β-Si3N4 [P63/m], Cr on Si's site, net spin 2 μB at charge 0 and 3 μB at charge -1
functional: DD-r2SCAN
transition level above valence band (0/-1): 2.84 eV
transition level below conduction band (0/-1): 4.11 eV

cubic Y$_{2}$O$_{3}$ [#206], W-on-Y substitution, substitutional site 8a, coordination number 6 with O ligands, mean bond length at the site 2.28 Å
functional: DD-RSH-CAM
remark: spin-orbit coupling matters here, and is left out; less sure for a partly filled d or f shell; the carriers may be the host's own; a charge may not be stable; the host's gap may be too wide
transition level above valence band (0/-1): 6.65 eV
transition level below conduction band (0/-1): 0.43 eV

HfO2 [Pca21], Si on Hf's site next to a vacancy of O, in its lowest form at each charge
functional: HSE06 hybrid DFT
remark: its two charges lie on unlike sites or axes; not checked against measurements
transition level above valence band (+1/0): 4.27 eV
pressure coefficient of the transition level's height above the valence band (+1/0): 65 meV/GPa
pressure coefficient of the transition level's depth below the conduction band (+1/0): -57 meV/GPa

ordered In$_{0.75}$Al$_{0.25}$As [#215], Ru-on-In substitution, alloy with an ordered atomic arrangement
functional: HSE06 hybrid DFT
remark: spin-orbit coupling matters here, and is left out; less sure for a partly filled d or f shell; a lower state may be missing
transition level above valence band (+1/0): 0.59 eV
transition level below conduction band (+1/0): 0.45 eV

substitutional Sn on the Bi site in freestanding BiOCl monolayer
functional: r2SCAN+rVV10 with spin–orbit coupling
remark: such values missed their lab check
transition level above valence band (+1/-1): 1.75 eV
transition level below conduction band (+1/-1): 1.09 eV
transition level relative to the vacuum level (+1/-1): -5.98 eV

2H-WS$_{2}$, Ru-on-W substitution
functional: r2SCAN+rVV10 with HSE06 band edges
remark: less sure for a partly filled d or f shell
transition level above valence band (+1/0): 0.50 eV
transition level below conduction band (+1/0): 1.08 eV

wurtzite GaN [#186], Sb-on-Ga substitution, lowest-energy configuration for each charge state
functional: r2SCAN meta-GGA
remark: not checked against measurements
transition level above valence band (+2/+1): 1.77 eV
pressure coefficient of the transition level's height above the valence band (+2/+1): 22 meV/GPa
pressure coefficient of the transition level's depth below the conduction band (+2/+1): 14 meV/GPa

ZnInGaO$_{4}$ [#160], Ir-on-Zn substitution
functional: G₀W₀@r2SCAN + r2SCAN relaxation energies
remark: spin-orbit coupling matters here, and is left out; less sure for a partly filled d or f shell; an unsure finite-size correction; the host's gap may be too narrow; not converged with the cell's size; not checked against measurements
transition level above valence band (+3/+2): 1.53 eV

ferroelectric LiNbO$_{3}$ [#161], W-on-Nb substitution
functional: G₀W₀@r2SCAN + r2SCAN relaxation energies
remark: spin-orbit coupling matters here, and is left out; less sure for a partly filled d or f shell; the host's gap is unsure; not converged with the cell's size; not checked against measurements
transition level above valence band (+1/0): 4.52 eV

theta-Al$_{2}$O$_{3}$, O vacancy, lowest-energy configuration for each charge state
functional: HSE06 hybrid DFT
remark: not checked against measurements
transition level above valence band (0/-1): 6.52 eV
pressure coefficient of the transition level's height above the valence band (0/-1): 18 meV/GPa
pressure coefficient of the transition level's depth below the conduction band (0/-1): 27 meV/GPa

zinc blende AlAs [#216], Ni-on-Al substitution
functional: r2SCAN with HSE06 band edges
remark: less sure for a partly filled d or f shell; a charge may not be stable; this method missed its lab check
transition level above valence band (-1/-2): 2.04 eV
transition level below conduction band (-1/-2): 0.05 eV

ZrSiO4 [I41/amd], Y on Si's site
functional: G₀W₀@r2SCAN + r2SCAN relaxation energies
remark: the carriers may be the host's own; a charge may not be stable; less sure for a partly filled d or f shell; the host's gap may be too narrow; the carriers probably lie mostly on the host's atoms; not converged with the cell's size; not checked against measurements
transition level above valence band (+3/+2): 0.69 eV

Cu interstitial in a-CaMgSi$_{2}$O$_{6}$, ensemble mean over amorphous models, lowest-energy site in each
functional: r2SCAN+rVV10 on r2SCAN geometries
remark: not checked against measurements; a learned potential made the glass
transition level above valence band (+2/+1): 1.07 eV
transition level above valence band (+1/-1): 3.58 eV

sinoite (Si$_{2}$ON$_{2}$), Ni at an interstitial site
functional: r2SCAN with HSE06 band edges
remark: a lower state may be missing; less sure for a partly filled d or f shell; an unsure finite-size correction; the host's gap may be too narrow
transition level above valence band (+2/+1): 1.45 eV
transition level below conduction band (+2/+1): 5.17 eV

S vacancy filled by NH$_{3}$ in a freestanding 2H-MoS$_{2}$ monolayer
functional: r2SCAN+rVV10
remark: such values missed their lab check
transition level above valence band (+2/+1): -0.65 eV
transition level below conduction band (+2/+1): 2.42 eV
transition level relative to the vacuum level (+2/+1): -6.81 eV

Re-for-Mo substitution in a freestanding 2H-phase MoSe$_{2}$ monolayer
functional: dielectric-dependent range-separated hybrid r2SCAN
remark: such values missed their lab check
transition level above valence band (+1/0): 1.51 eV
transition level below conduction band (+1/0): 0.93 eV
transition level relative to the vacuum level (+1/0): -4.48 eV
transition level above valence band (0/-1): 2.27 eV
transition level below conduction band (0/-1): 0.16 eV
transition level relative to the vacuum level (0/-1): -3.71 eV